Calculated properties

AlInO3(10-10) surface in P63/mmc, #194, slab thickness = 8.5 Å | r2SCAN meta-GGA | surface energy γ 1.14 J/m2
zirconium(III) nitride(10-10) surface in P63/mmc, #194, slab thickness = 5.5 Å | MACE-MPA-0 (machine-learned potential) | surface energy γ 1.99 J/m2
CaSb2 in P21/m, (010) surface, 10.7 Å film | PET-OMat-S (machine-learned potential) | surface energy γ 0.51 J/m2
rutile titanium(IV) oxide(1 1 0) surface in P42/mnm, #136, slab thickness = 12.9 Å | DFT-LDA | surface energy γ 0.77 J/m2 [lab value: TiO2 (rutile, P42/mnm): mean surface energy 2.2 J/m² (anhydrous surface)]
wurtzite-derived zinc silicon nitride(1 0 0) surface, slab thickness = 10.5 Å | DFT (PBEsol) | surface energy γ 2.09 J/m2
B1 burnt lime(1 1 0) surface, slab thickness = 8.6 Å | DFT (PBE) | surface energy γ 1.50 J/m2 [lab value: CaO (Fm-3m): mean surface energy 1.31 J/m² (296 K, total surface energy, heat of solution)]
B2NP(11-20) surface in R3m, #160, slab thickness = 4.3 Å | SevenNet-l3i5 (machine-learned potential) | surface energy γ 0.32 J/m2
InScYN3(1 1 0) surface in I4mm, #107, slab thickness = 9.5 Å | DFT (PBEsol) (remark: doubtful: it includes the strain energy of another functional's geometry) | surface energy γ 1.02 J/m2
elemental chromium(0 0 1) surface in Im-3m, #229, slab thickness = 8.5 Å | r2SCAN meta-GGA (remark: doubtful: it includes the strain energy of another functional's geometry) | surface energy γ 3.91 J/m2 [lab value: Cr (Im-3m): mean surface energy 2.3 J/m² (solid at melting point)]
zincblende magnesium telluride(1 1 0) surface, slab thickness = 4.6 Å | PBEsol+SOC (remark: doubtful: it includes the strain energy of another functional's geometry) | surface energy γ 0.32 J/m2
HfPtSi2 in Pmn21, (010) surface, 11.5 Å film | MACE-MPA-0 (machine-learned potential) | surface energy γ 1.67 J/m2
hcp palladium(0001) surface, slab thickness = 11.4 Å | PET-OMAD-S (machine-learned potential) | surface energy γ 1.46 J/m2 [lab value: Pd (fcc, Fm-3m): mean surface energy 2.1 J/m²]
magnesium tin nitride(11-20) surface in P3m1, #156, slab thickness = 6.8 Å | PET-OMAD-S (machine-learned potential) | surface energy γ 1.40 J/m2
NiMnCoFe(1 1 0) surface in P4mm, #99, slab thickness = 8.2 Å | MEAM (force field) | surface energy γ 1.51 J/m2
Ag2SrAs2(1 0 0) surface in P4/nmm, #129, slab thickness = 11.0 Å | PET-OMat-S (machine-learned potential) | surface energy γ 0.57 J/m2
chalcopyrite CuInSe2 in I-42d, (110) surface, 8.3 Å film | PET-MAD-S 1.6+D3(BJ) (machine-learned potential) | surface energy γ 0.56 J/m2
dilithium oxide(1 1 1) surface in Fm-3m, #225, slab thickness = 7.9 Å | rigid-ion Morse (force field) | surface energy γ 0.65 J/m2
beta-MoGe2 in I4/mmm, (110) surface, 11.8 Å film | PET-OMAD-S (machine-learned potential) | surface energy γ 1.61 J/m2
D019 SnNi3(0001) surface, slab thickness = 8.4 Å | DFT-LDA | surface energy γ 1.84 J/m2
GaInAsSb(11-20) surface in P3m1, #156, slab thickness = 4.3 Å | PET-OMat-S (machine-learned potential) | surface energy γ 0.34 J/m2
Ni3Al4 in C2/m, (001) surface, 13.6 Å film | DFT (PBEsol) | surface energy γ 1.62 J/m2
alpha-CsHF2 in I4/mcm, (100) surface, 9.2 Å film | r2SCAN meta-GGA (remark: doubtful: it includes the strain energy of another functional's geometry) | surface energy γ 0.20 J/m2
EuGe2-type calcium disilicide(11-20) surface, slab thickness = 9.7 Å | DFT (PBEsol) (remark: doubtful: it includes the strain energy of another functional's geometry) | surface energy γ 0.93 J/m2
tantalum(III) nitride(10-10) surface in P63/mmc, #194, slab thickness = 10.0 Å | r2SCAN+rVV10 (remark: doubtful: it includes the strain energy of another functional's geometry) | surface energy γ 2.64 J/m2